Calculated properties

cubic HfZrMoIr in F-43m, neutral antisite hafnium on the iridium sublattice, relative to the pure elements, supercell of 32 atoms; r²SCAN+SOC (remark: doubtful: it includes the strain energy of another functional's geometry); formation energy E_f: 2.27 eV
orthorhombic SrMg₄Ga₂ (1 0 0) in Cmmm, film 6.8 angstroms in thickness; r²SCAN+SOC; E_vac − EF: 3.58 eV
monoclinic LaAl₃O₆ in C2/c; MS1 (remark: doubtful: it includes the strain energy of another functional's geometry); ΔEf: -3.26 eV/atom
cubic Cu₇Si in Fm-3m, substitutional germanium on the silicon site, on 1 of 4 sublattice sites; HSE; ΔE_sub: 0.16 eV
tetragonal GeSi₄ in I4₁/a, neutral silicon vacancy, 40-atom supercell, Si-rich conditions; PET-OMat-S (machine-learned potential); formation energy E_f: 3.34 eV
monoclinic Au₂Ga₅ (0 0 1) in C2/c, film 4.9 angstroms in thickness; HSE (remark: doubtful: it includes the strain energy of another functional's geometry); specific surface energy: 0.56 J/m^2
beta-tungsten (3 1 1), film 5.9 angstroms in thickness; r²SCAN; mean distance to the closest neighbouring atom: 2.542 angstrom; z_max − z_min of the slab's atomic positions: 4.945 angstrom; shortest interatomic distance: 2.444 angstrom
delafossite PdCoO₂, substitutional tungsten on the cobalt site, dopant: W, 25%; GGA-PBEsol; near-Fermi-level density of states (DOS, window half-width ≈ 0.4 eV): 0.626 states/eV per atom
rhombohedral Li₂TiTeO₆ in R3, substitutional tantalum on the titanium site, on 1 of 4 sublattice sites; r²SCAN; ΔE_sub: 0.79 eV
tetragonal Ba₂Zn (1 1 0) in I4/mmm, film 11.5 angstroms in thickness; DFT-LDA; E_vac − EF: 1.18 eV
rhombohedral Ti₃Mo₂Al₂C₃ in R3m, neutral titanium vacancy (site 2 of 3), relative to the pure elements, supercell of 40 atoms; r²SCAN; formation energy E_f: 5.24 eV
Sc5Ir4Pd in P4/mmm, (110) surface, 8.9 Å film; r²SCAN; E_vac − EF: 4.09 eV
tetragonal Ti₅Se₄ in I4/m, substitutional platinum on the titanium site (12-fold site), on 1 of 15 sublattice sites; r²SCAN+rVV10; near-Fermi-level density of states (DOS, window half-width ≈ 0.4 eV): 0.717 states/eV per atom
rhombohedral IrO₃ (iridium trioxide) in R-3c; HSE (remark: doubtful: it includes the strain energy of another functional's geometry); ΔEf: -0.24 eV/atom
LiCl in P42/mnm; SCAN+rVV10; calculated electronic band gap: 6.51 eV [experiment: LiCl (NaCl structure, Fm-3m): band gap = 9.5 eV (approximate value)]
rhombohedral SrCa₂Zn₂Ga₂ in R-3m; PET-OMAD-S (machine-learned potential); ΔEf: -0.36 eV/atom